Simulation summary

HfS3 in P2_1/m, no. 11, Ru_{S} (site 2 of 3), 16.7% Ru | PBEsol (remark: doubtful: the moment doesn't fit the electron count, so bands are partly filled on this k-mesh) | total magnetization of the cell 0.872 μB | largest atomic spin magnetic moment 0.654 μB
Ta4AuC2As in P-6m2, no. 187 | PET-OMat-S (machine-learned potential) | average volume per atom 14.7 Å³/atom
BeSe in P4/nmm, no. 129, V_{Be}^×, 64-atom cell, Se-rich | r2SCAN+rVV10 (remark: doubtful: it includes the strain energy of another functional's geometry) | ΔEf 1.72 eV
K2NbRuO6 in Fm-3m, no. 225, V_{Ru}^×, 40-atom cell | mBEEF (remark: doubtful) | average DOS within approximately ±0.4 eV of the Fermi level 0.480 states/eV per atom
(100)-oriented Mg6RhAg surface in I4/mmm, no. 139, 11.4 Å film | HSE06 | vacuum work function 3.91 eV
(10-11)-oriented HfMn6Sn6 surface in P6/mmm, no. 191, 12.2 Å film | PBEsol | theoretical E_gap 0.00 eV
Ti3WRu4 in R-3m, (11-20) surface, 10.8 Å film | HSE06 | vacuum work function 4.70 eV
Sn2Si6C7Ge in R3m, neutral Ge interstitial, 48-atom cell, from the pure elements | vdW-DF2 (remark: doubtful: it includes the strain energy of another functional's geometry) | ΔEf 4.07 eV
In4Sn5 in C2/m, no. 12 | r2SCAN | average DOS within approximately ±0.2 eV of the Fermi level 0.444 states/eV per atom
La2Pd4ZnAl3 in C222, no. 21, Ga_{Al} (4-fold site), 1 in 9 | PBEsol | average DOS within approximately ±0.4 eV of the Fermi level 0.666 states/eV per atom
AuSn3Sb in P21/c, (001) surface, 5.9 Å film | PET-OMAD-S (machine-learned potential) | E_surf 0.36 J/m^2
KAsF4 in C2 | PBEsol | optical transition energy (median) 9.836 eV
Bi2O2Se in I4/mmm, no. 139 | AM05 | theoretical maximum bandgap in the neighbourhood of the Fermi energy 0.425 eV | theoretical ε(lowest unoccupied) − ε(highest occupied) 0.425 eV
HfNbAg2Ge4 in Imma | r2SCAN | mass per unit volume 9.364 g/cm^3 | mean nearest-neighbour (NN) spacing 2.713 Å | a-axis length 5.359 Å | unit-cell edge length b 5.360 Å | c-axis lattice parameter 19.21 Å | average distance from Hf to its 12 nearest neighbors 2.964 Å
(110)-oriented ordered In0.5Al0.5P surface in I-42d, no. 122, 8.0 Å film | N12 | electron affinity 3.84 eV
(100)-oriented AgBGeO4 surface in I-4, no. 82, 4.9 Å film | LAK (remark: doubtful: it includes the strain energy of another functional's geometry) | E_surf 0.58 J/m^2